DFT results

r2SCAN+rVV10 gives PtSeS (space group P2/m, No. 10) an energy of formation of -0.44 eV/atom. a learned potential, quasi-harmonic to first order, on a structure that the potential relaxed and DFT didn't gives LuNi₂In (space group Fm3̄m, No. 225) a thermal expansion along c at 300 K by a learned potential of 13.6 10⁻⁶/K.